MoCl5 adsorbed on hydroxylated m-HfO$_2$($\bar{1}$11) (2.3 terminal OH/nm², 2.3 bridging OH/nm²) (simulation cell cross-section 1.31 nm²) was studied in rev-vdW-DF2//r²SCAN+rVV10 (remark: not checked against measurements; includes a rearrangement of the surface), where its adsorption energy of the intact molecule, negative when bound equals -2.77 eV.

Co(CO)3(NO) adsorbed on a full inhibitor layer of butanethiol (bound by BuSH → C4H9S* + ½ H2; 5.6 per nm²) on bare TiN(100) (1.78 nm² cell) was studied in r²SCAN+rVV10 (remark: not checked against measurements; its electronic state is in doubt; the reference layer relaxed to a lower form), where its adsorption energy of the intact molecule, negative when bound equals -0.28 eV.

Bis(1-dimethylamino-2-propoxo)nickel adsorbed on methylated amorphous SiO$_2$ with 2.8 Si-CH$_3$/nm² and 1.4 OH/nm² (model of SiOCH) (simulation cell cross-section 1.45 nm²) was studied in ωB97M-V//r²SCAN+rVV10 (remark: not checked against measurements; one patch of a glass that a learned potential made; the slab may have a lower form), where its adsorption energy of the intact molecule, negative when bound equals -1.37 eV.

Within rev-vdW-DF2//r²SCAN+rVV10, H2O adsorbed on a full inhibitor layer of (dimethylamino)dimethyl(octyl)silane (bound by SiMe2(nOct)(NMe2) → SiC12H28N* + ½ H2; 1.3 per nm²) on clean (111) facet of Cu (simulation cell cross-section 1.48 nm²) (remark: r2SCAN+rVV10 missed its lab check on layers' densities and losses) is found to have an adsorption energy of the intact molecule, negative when bound of -0.29 eV.

Dichlorobis(cyclopentadienyl)hafnium adsorbed on a full inhibitor layer of butanethiol (bound by BuSH → C4H9S* + ½ H2; 6.1 per nm²) on clean (110) facet of W (simulation cell cross-section 1.48 nm²) was studied in rev-vdW-DF2//r²SCAN+rVV10 (remark: not checked against measurements), where its adsorption energy of the intact molecule, negative when bound equals -0.34 eV.